DFT results

At the hybrid DFT (HSE06) level, manganese iron cobalt carbide (Mn2FeCoC4) [I-4, No. 82] (-2.4% [001] uniaxial strain) (remark: doubtful) shows a volume per atom of 10 Å^3/atom.
At the DFT (r2SCAN) level, niobium telluride (Nb5Te4) [I4/m, No. 87] (+1% biaxial (001) strain at constant perpendicular cell length) shows a mean density of states in a window of roughly ±0.2 eV centred on EF of 0.571 states/eV per atom, a strain energy of 2.627 meV atom⁻¹ and an avg. in-plane stress (+ = tension) of 2.128 GPa.
According to hybrid DFT (HSE06), magnesium cadmium mercury sulfide (Mg4CdHgS6) [P2/m, No. 10] has an enthalpy of formation of -1.1 eV atom⁻¹.
According to hybrid DFT (HSE06), MnPdPtO6 [P-31c] (spins alternating (0001) planes) (remark: doubtful: it includes the strain energy of another functional's geometry) has an energy difference ΔE with respect to the ferromagnetically initialised state of 0.45 meV per Mn atom.
According to PET-OMAD-S (machine-learned potential), AlB2P2Sb [P3m1, No. 156] has a G_Hill of 61.45 GPa, a Young's modulus (Voigt–Reuss–Hill average) of 154.3 GPa, an elastic tensor component C11 of 184.2 GPa, an elastic tensor component C12 of 61.74 GPa, an elastic tensor component C13 of 55.72 GPa and an elastic tensor component C33 of 235.5 GPa.
At the EV93 level, InMn2Rh3 [P4/mmm] shows a net magnetization of 1.4 μB per atom.
At the SG4 level, ordered Hf2.5Zr1.5PtCu [Cm, No. 8] (at 4.5 GPa) shows a mean density of states in a window of roughly ±0.4 eV centred on EF of 0.663 states/eV per atom.
At the DFT (PBEsol) level, Nb4Pt3Rh [Pmmm] shows a compression modulus of 254 GPa.
According to rSCAN, ZrRuAs [P31m] (on the lattice of ZrRuP) has a mean density of states in a window of roughly ±0.2 eV centred on EF of 0.600 states/eV per atom.
At the DFT (PBEsol) level, ZnAlPSe [R3m, No. 160] shows a compression modulus of 76 GPa.
At the SevenNet-l3i5 (machine-learned potential) level, BaSCl [C2/m] (remark: doubtful: it relaxed to a cell whose proportions differ from the given one's by over 8%) shows an enthalpy of formation of -1.9 eV atom⁻¹.
At the PBE0 level, CuGeF4 [C2/c] (on the lattice of MnGeF4) shows a calculated band-gap energy of 3.4 eV.
According to DFT (PBEsol), Fr2KGaCl6 [Fm-3m] (remark: doubtful) has a hole effective mass mh* harmonically averaged over directions of 2.324 m_e.
According to DFT (r2SCAN), Cu2HgSnS2Se2 [P1, No. 1] (at 4 GPa) has a largest Sn–ligand distance in the first coordination shell of 2.553 Å and a volume change of -5.349 %.
According to hybrid DFT (HSE06), Hf2MnSe3S3 [Cm, No. 8] has a calculated band-gap energy of 0.1 eV.
At the DFT (r2SCAN) level, titanium telluride (Ti5Te4) [I4/m, No. 87] (-2% [110] uniaxial strain) (remark: doubtful: the average over energy may be far from the value at the Fermi level itself, and can even change the other way) shows a mean density of states in a window of roughly ±0.2 eV centred on EF of 0.717 states/eV per atom.